AlHf$_{4}$N$_{3}$ (P6$_{3}$/mmc) | r2SCAN meta-GGA | energy of formation: -1.5 eV per atom
Ag$_{2}$ZnGeTe$_{4}$ (I$\bar{4}$) | HSE06 hybrid DFT | calculated band gap: 0.9 eV
CsPaO$_{3}$ (Pm$\bar{3}$m) | r2SCAN meta-GGA | density: 7.87 g/cm³ | energy above competing phases: 5 meV/atom | cohesive energy: 6.41 eV/atom
Pd5S2 (C2/c), (100) surface | r2SCAN meta-GGA | work function: 5.2 eV
Cd$_{2}$ZnO$_{3}$ (P$\bar{3}$m1) | HSE06+D3 | volume: 12 Å³ per atom
ZrAsS (Immm) | r2SCAN+rVV10 | net moment: 0.0 μB per atom
In$_{5}$As$_{3}$Se$_{3}$ (Cm) | HSE06 hybrid DFT | volume: 29 Å³ per atom
M'-YTaO4 (P2/c), Ti on Ta's site | the study of a defect (r2SCAN, against HSE06's band edges) | defect's formation energy in mid-gap, under the growth that favours it: -0.15 eV